Calculated properties

crystal & symmetry & case & functional & result \\
\hline
InSn & C2/m & (010) surface, 8.5 Å film & DFT (PBE) & DOS near E_F (about ±0.2 eV) 0.615 states/eV per atom \\
lanthanum dodecaboride & Fm-3m, #225 & - & PET-MAD-S 1.6 (machine-learned potential) & ΔE_f -0.21 eV/atom \\
Cs2RbI3 & I4/mmm & (110) surface, 3.8 Å film & DFT (PBEsol) & mean nearest-neighbour (NN) spacing 3.716 Å; film thickness (nucleus to nucleus) 0.000 Å; shortest interatomic distance 3.664 Å \\
ordered Sn0.5Si0.5O2 & P-421m, #113 & - & DFT (r2SCAN) & average volume per atom 9.8 Å3/atom \\
PdSe2 & Pa-3 & - & PET-OMat-S (machine-learned potential) & ΔE_f -0.27 eV/atom \\
ordered Sb2S1.5Se1.5 & Pmn21, #31 & - & PBE+D3(BJ) & average electron effective mass 0.43 m0 \\
B20 manganese monosilicide (001) & - & slab thickness = 4.5 Å & DFT (PBEsol) & surface formation energy 2.42 J/m^2 \\
scandium indium aluminum nitride (Sc2InAlN4) & C2/m, #12 & (010) surface plane, slab thickness = 4.8 Å & DFT (PBE) & CBM depth below vacuum 3.54 eV \\
ordered Ge0.5Si0.5O2 (010) & Cmmm, #65 & slab thickness = 12.4 Å & DFT (PBEsol) & computed band gap 1.94 eV \\
thallium vanadium sulfide & I-43m, #217 & I-on-S substitution, 1/16 substitution & DFT (PBEsol) & a-axis lattice constant 7.495 Å; average distance from the dopant site to its nearest neighbor 2.578 Å; atomic volume change ΔΩ/Ω_0 2.598 % \\
gold lead phosphide (Au2PbP2) & Cmcm, #63 & neutral antisite Au on the Pb sublattice, 30-atom supercell & PBE+D3(BJ) & DOS near E_F (about ±0.4 eV) 0.301 states/eV per atom \\
diindium pentatelluride & Cmc21, #36 & 2D slab, 1 ML & HSE06@PBE & CBM depth below vacuum 3.69 eV \\